Calculations on one Sb adatom on a θ-TaN(0001) slab whose next N layer is wholly NH (unreacted adsorbed state) with RPBE (remark: the same calculation in r2SCAN+rVV10 missed its lab check; an idealized termination) yield an Eb = E_slab + E_atom − E_slab+atom of 0.17 eV. Calculations on Cu diffusion along the coincidence interface of Ir(111) with O-terminated α-quartz SiO2(0001) (matched at 13:4 surface cells, rotated by 13.9°, SiO2 strained by -0.4% and -0.4%) with r2SCAN (remark: this method missed its lab check; an idealized interface) yield a Q = E_f + Em along [-101] (E_f = 0 if no defect must form) of 0.95 eV, a Q = E_f + Em along [1-21] (E_f = 0 if no defect must form) of 0.95 eV, a change in diffusion activation energy from bulk to boundary (direction of lowest activation energy) of -3.07 eV and a difference between grain-boundary and bulk activation energies plus segregation energy (lowest-barrier direction) of -4.07 eV. With rev-vdW-DF2, we obtain for the band of the bend of OH bonded to Si (the higher in wavenumber of 2 such; one mode per cell) at the reacting site after the step O-Ru(EtCp)* + N2H4 → O-Ru(NHNH2)* + EtCpH (earlier: Ru(EtCp)(dmpd) binds at O-H and loses dmpd as Hdmpd; dmpd = 2,4-dimethylpentadienyl) on (101)-oriented alpha-cristobalite SiO2 with 4.9 Q3 Si-OH surface sites per nm² (A_cell = 1.6 nm²) (remark: such values missed their lab check in r2SCAN+rVV10; the product may have lower forms) a harmonic vibrational frequency of 1245 cm⁻¹. With r2SCAN+rVV10, we obtain for a wurtzite GaN (0001) film sandwiched between short-circuited NbO2-terminated SrNbO3(001) electrodes (8 cation planes, cubic perovskite SrNbO3 electrodes pseudomorphically strained to the film, single domain) (remark: not checked against measurements) an average out-of-plane polar cation–anion displacement in the bulk of 0.64 Å. Calculations on the reaction Si-H + NH3 → Si-NH2 + H2 of one molecule with one Si-H bond in hydrogenated amorphous silicon, with 10% H (modelled as H12Si108) (at one 1.5 Å bond picked for a low transition state, with the attacked Si bonded to H at 1.50, Si at 2.32, Si at 2.36 and Si at 2.37 Å, and the leaving H to 1 Si) with r2SCAN on r2SCAN+rVV10 geometries (remark: not checked against measurements; a learned potential made the glass; some cells of the glass have a lower form) yield a relative energy ΔE of the reactant complex (free gas + empty glass = 0) of 0.12 eV. Calculations on an O-site vacancy in rutile germanium dioxide (P4_2/mnm, No. 136) (M_tot = 1 μ_B at q = +1, M_tot = 0 μ_B at q = 0) with DD-r2SCAN (remark: one charge is never the lowest (negative U); from an extrapolated curve; such barriers missed their lab check, and real ones can be far lower) yield a classical e⁻ capture barrier (CCD curve crossing, q_initial = +1) of 0.06 eV. With HSE06, we obtain for the Ti-vacancy pair (Ti_Hf–V_O) in hafnon (hafnium silicate) (charge-state-specific ground-state geometry) (remark: not checked against measurements) a shift of the defect formation energy on -1.5% hydrostatic volume change, q = +2, Fermi level pinned at the valence band maximum of -78 meV, a shift of the defect formation energy on +1.5% hydrostatic volume change, q = +2, Fermi level pinned at the valence band maximum of 59 meV, a strain-induced shift in formation energy under -2% in-plane biaxial strain on (001), q = +2, EF = E_VBM of -175 meV, a strain-induced shift in formation energy under +2% in-plane biaxial strain on (001), q = +2, EF = E_VBM of 66 meV, a formation enthalpy change of the defect in charge state +2 with uniaxial loading along [100] to -1% strain, preferred orientation, Fermi energy at the valence-band edge of -142 meV and a formation enthalpy change of the defect in charge state +2 with uniaxial loading along [100] to +1% strain, preferred orientation, Fermi energy at the valence-band edge of -92 meV. Calculations on the Cl-Y pair (Cl_O–Y_Al) in sapphire (alumina) (charge 0, spin 1/2, about C1 symmetry, nucleus: Y with 8 O at 2.09 to 3.07 Å and 1 Cl at 2.44 Å, part of the defect and with the most spin) with r2SCAN on HSE06 geometries (remark: this charge is never the stable one) yield an integrated spin magnetization in the atom's Voronoi volume of 0.432 electrons.